Crystal  System  Method  Remark  Result
m-hafnium dioxide  S_O, on the O site with 3 Hf neighbours at a mean 2.08 Å, net spin 1 μB at charge +3 and 0 μB at charge +2  r2SCAN  it has rearranged away from the named sites; one charge is never the lowest (negative U)  mass-weighted atomic displacement between the relaxed +3 and +2 charge states 5.43 amu^½ Å; max. atomic displacement, +3/+2 0.45 Å
bare Ru(0001)  reaction [C4H10O3P]H* + Hf(MeCp)2Me(OMe) → [C4H10O3P]Hf(MeCp)2(OMe)* + CH4 (Hf(MeCp)2Me(OMe) = methoxo(methyl)bis(methylcyclopentadienyl)hafnium) at a full inhibitor layer of butylphosphonic acid (bound by BuPO3H2 → PC4H10O3* + ½ H2; 5.7 per nm²), 1.57 nm² cell, gas at 10 Pa  transition-state theory on optB88-vdW//r2SCAN+rVV10  not checked against measurements; from a constrained structure, not a true saddle; its electronic state is in doubt; the reference layer relaxed to a lower form; with estimated vibrations  Arrhenius activation energy at 250 °C, relative to the adsorbed state 6.37 eV; decadic logarithm of the rate coefficient in s⁻¹ for reaction out of the adsorbed state at 250 °C -50.9; log10 of the reactive uptake coefficient at 250 °C -62.0
gaseous WS2⁻  quartet, anion of: tungsten disulfide  r2SCAN-D4//ωB97X-D3(BJ)  the doublet is spin-contaminated, so the true gap may differ much  relative electronic energy of the doublet state (quartet = 0) 0.23 eV
clean NiAl(110)  surface Ni atom (bonded to 6 Al and 4 Ni, and to S of the adsorbate; 0.1 Å above the adsorbate-free surface's top heavy atom) beside intact adsorbed BuSH, coverage 1.08 per nm²  r2SCAN+rVV10  -  min. Ni-Al bond distance 2.51 Å; largest bond length d(Ni–Al) 2.54 Å; shortest Ni–Ni bond length 2.91 Å; maximum bond distance r_max(Ni–Ni) 2.96 Å; Ni–S bond length to the adsorbate 2.24 Å
the reaction Co(tmeda)Cl2* → Co(CH3N(CH2)CH2CH2N(CH3)CH3)Cl2* + H* on Co/Si-terminated CoSi(100)  tmeda: tetramethylethylenediamine  harmonic transition-state theory on r2SCAN+rVV10//rev-vdW-DF2  the same calculation in rev-vdW-DF2 missed its lab check on barriers; the energy of spin polarization is rev-vdW-DF2's; the barrier may be far too high, as the path may not begin at the reactant's lowest pose; the slab's lower magnetic state isn't used  log₁₀ of the forward rate constant kf (s⁻¹) at 200 °C 1.8; log₁₀ of the forward rate constant kf (s⁻¹) at 300 °C 3.9; log₁₀ of the forward rate constant kf (s⁻¹) at 400 °C 5.5
Ga atom dissolved interstitially in amorphous SiO2  charge +1, mean over cells  PBEsol on r2SCAN geometries  the same calculation in r2SCAN missed its lab check; a learned potential made the glass  migration barrier over 10 Å from the lowest-energy site 0.52 eV
AlN(000-1) with adsorbed H  reaction H* + H* → H2(g) (recombinative desorption) at two neighbouring top atoms (N-H and N-H), H on three top atoms in four, 1.00 nm² cell  rev-vdW-DF2//r2SCAN+rVV10  not checked against measurements; the path was followed in a higher electronic state  energy change of reaction up to the adsorbed products 4.67 eV; energy of desorption of the gaseous product 0.05 eV
c-boron monoarsenide  Mg_i, in the lowest form on its migration path  r2SCAN  not checked against measurements  triply degenerate eigenvalue of the elastic dipole tensor (q = +2, EF = Ev, > 0 for dilatation of the crystal) 15.8 eV
reaction Cu(dmap)2* → Cu(CH3N(CH3)CH2CH(CH2)O)(dmap)* + H* on Al-terminated θ-CuAl2(001) precovered with 1.6 dmap per nm²  1.83 nm² cell, dmap: 1-dimethylamino-2-propoxide  rev-vdW-DF2  this method missed its lab check on clean surfaces' barriers; the surface itself rearranges; the layer rearranges into a higher form than its reference, and a lower one may exist; a lower path, on which other bonds change too, may exist; it binds differently on the clean surface  change in apparent activation energy relative to the clean surface, both measured from the gas phase 1.94 eV
InGaZnO4 with an amorphous structure  Ga atom (bonded to 4 O; 2.35 Å from the defect) at interstitial H (charge +1; as a hydroxyl; nearest metals Ga at 2.4 Å, Zn at 2.5 Å, In at 2.7 Å, Ga at 2.8 Å and In at 3.1 Å)  HSE06 on r2SCAN geometries  such values missed their lab check; a learned potential made the glass  ⁷¹Ga QCC (C_Q) 23.2 MHz
OH-passivated 4H-SiC(0001) (one Si–OH bond per topmost Si)  reaction O-H* + RuO4 → O-RuO3(OH)*, 0.98 nm² cell  r2SCAN+rVV10  this method missed its lab check on barriers; a higher saddle may lie on the way; on the hexagonally stacked one of this polytype's two terraces; the path was followed in a higher electronic state  ΔE‡ relative to the separated reactants 1.03 eV
H/Si(111) (initially one H atop each surface Si) with 0.9 × 10¹⁴ cm⁻² of the H replaced by Cl  recoil ejection of SiCl from the surface, kick along the outward normal to the group SiCl as a whole, which has 3 Si-Si bonds to the surface and whose Si lies 2.09 Å below the highest atom, 1.15 nm² cell at 0 K, one trajectory after a recoil of 9.622 eV  r2SCAN molecular dynamics  -  sphere-integrated magnetic moment on the SiCl fragment after 126.26 fs 0.30 μ_B